Simulation summary

ion-pair production in the gas phase (e + GeH2(NH2)2 → GeH(NH2)2⁺ + H⁻ + e)
functional: PBE0-D3(BJ)//ωB97X-D3(BJ)
remark: not checked against measurements
0 K thermochemical threshold energy: 9.00 eV

InP (110) surface, bare before adsorption, with 4.1 × 10¹⁴ F atoms/cm² adsorbed, reaction 1/2 F2(g) → F(surface), 1.47 nm² surface cell
functional: RPBE//r2SCAN+rVV10
remark: r2SCAN+rVV10 missed its lab check on metals; a rebuilt layer, which a real surface needn't reach
mean differential reaction energy over the range from zero to this coverage: -3.03 eV
mean energy change of the reaction on going from 2.7 nm⁻² to this coverage: -2.83 eV

α-cristobalite SiO2(101) with 4.9 single silanols per nm², reaction O-Sn(NMe2)3* + H → O-Sn(NMe2)2* + HNMe2 (ligand's removal by a hydrogen atom; following O-H* + Sn(NMe2)4 → O-Sn(NMe2)3* + HNMe2; the grafted Sn is bonded to one O of the surface), 1.63 nm² cell
functional: r2SCAN+rVV10
Bader net atomic charge on the reacting Sn atom, transition state: 2.15 e
Bader net atomic charge on the reacting N atom, transition state: -1.12 e
Bader net atomic charge on the reacting H atom, transition state: -0.08 e

cation-codoped polar orthorhombic ZrO2 containing Mg (3.12% of cation sites) and Ta (6.25% of cation sites), stress-free, Zr29Ta2MgO64 SQS supercell, one configuration
functional: r2SCAN+rVV10
remark: not checked against measurements
Hill-averaged bulk modulus: 205 GPa
G_H: 107 GPa